PBE0-D3(BJ) on r2SCAN+rVV10 geometries predicts that the reaction Si-O + CH3OH → Si-OCH3 + H-O of one molecule with one Si-O bond in HfSiO4 in non-crystalline form (local environment of one typical 1.63 Å bond: 4 O around the attacked Si, 1 Si and 1 Hf around the departing O, with a 137° bond angle at the latter) (remark: not checked against measurements; a learned potential made the glass; other bonds change too; the search is unsure in glasses with a metal) has an energy of the pre-reaction complex relative to the gas-phase molecule and the bare glass of 0.18 eV.
PBE0-D3(BJ) on r2SCAN+rVV10 geometries predicts that the reaction Al-O + H2 → Al-H + H-O of one molecule with one Al-O bond in amorphous Al2SiO5 (at one 1.7 Å bond picked for a low transition state and for a low product, with the attacked Al bonded to 4 O, and the leaving O to 2 Al at an angle of 126° to the bond) (remark: not checked against measurements; a learned potential made the glass; the search is unsure in glasses with a metal) has an energy of the pre-reaction complex relative to the gas-phase molecule and the bare glass of -0.06 eV.
rev-vdW-DF2 on r2SCAN+rVV10 geometries predicts that the reaction B-N + HBr → B-Br + H-N of one molecule with one B-N bond in sp²-bonded a-BN (at a typical 1.44 Å bond making B–N–B angles of 110° and 119°, target B bonded to 3 N, leaving N to 3 B) (remark: not checked against measurements; the glass is a bond-switching model) has an energy of the pre-reaction complex relative to the gas-phase molecule and the bare glass of 0.49 eV.
r2SCAN on r2SCAN+rVV10 geometries predicts that the reaction Si-N + HCl → Si-Cl + H-N of one molecule with one Si-N bond in hydrogenated amorphous silicon carbon nitride (SiCN:H) with 21 at.% H (model composition Si46N32C26H28) (at one 1.71 Å bond picked for a low transition state and as typical, with the attacked Si bonded to 1 H and 3 N, and the leaving N to 1 H and 2 Si at angles of 92° and 131° to the bond) (remark: not checked against measurements; the glass is a bond-switching model; this glass's gap and easiest reactions may be those of defects) has an energy of the pre-reaction complex relative to the gas-phase molecule and the bare glass of -0.29 eV.
PBE0-D3(BJ) on r2SCAN+rVV10 geometries gives the reaction Si-H + H2 → Si-H + H2 of one molecule with one Si-H bond in silicon-rich hydrogenated amorphous silicon nitride (SiN:H) with 13% H (modelled as Si52N56H16) (at one 1.49 Å bond picked as typical, with the attacked Si bonded to 1 H, 1 N and 2 Si, and the leaving H to 1 Si) (remark: not checked against measurements; the glass is a bond-switching model) an energy of the pre-reaction complex relative to the gas-phase molecule and the bare glass of 0.28 eV.
r2SCAN on r2SCAN+rVV10 geometries predicts that the reaction Si-N + H2 → Si-H + H-N of one molecule with one Si-N bond in Si4O5N2 in non-crystalline form (a single 1.71 Å bond taken as typical, Si under attack has 1 Si–O and 3 Si–N bonds, leaving N bridges 3 Si with angles of 113° and 119° to the attacked bond) (remark: not checked against measurements; a learned potential made the glass) has an energy of the pre-reaction complex relative to the gas-phase molecule and the bare glass of 0.03 eV.
rev-vdW-DF2 on r2SCAN+rVV10 geometries gives the reaction C=C + HBr → C(Br)-CH of one molecule with one C=C bond in a-C:H with a hydrogen content of 36 at.% (simulation cell C96H54) (at one 1.35 Å bond picked for a low transition state, with the attacked C bonded to 1 H and 2 C, and the double bond's other C to 1 H and 2 C at angles of 118° and 125° to the bond) (remark: not checked against measurements; the glass is a bond-switching model; the molecule is no longer intact at the start) an energy of the pre-reaction complex relative to the gas-phase molecule and the bare glass of -0.75 eV.
r2SCAN+rVV10 predicts that the reaction W-O + HCl → W-Cl + H-O of one molecule with one W-O bond in WO3 in non-crystalline form (at one 1.7 Å bond picked for a low transition state, with the attacked W bonded to 5 O, and the leaving O to 1 W) (remark: not checked against measurements; a learned potential made the glass; its cells are open ones, with large voids; the search is unsure in glasses with a metal) has an energy of the pre-reaction complex relative to the gas-phase molecule and the bare glass of -0.42 eV.